{"formula": "AlN", "case": "Na-for-Al substitution, charge state +1, total spin 3/2, approximate point group C3v", "xc": "DFT-HSE06", "net spin on all the Al atoms [electrons]": -0.01, "net spin on all the N atoms [electrons]": 2.93, "net spin on all the Na atoms [electrons]": 0.08}
{"formula": "α-Al₂O₃", "case": "Mg-for-Al substitution complexed with a Cl-for-O substitution, q = +1, S = 1/2, approximately C1 symmetry", "xc": "DD-PBE0 on HSE06 geometries", "remark": "this charge is never the stable one", "net spin on all the Al atoms [electrons]": -0.02, "net spin on all the Cl atoms [electrons]": 0.01, "net spin on all the Mg atoms [electrons]": 0.00, "net spin on all the O atoms [electrons]": 1.02}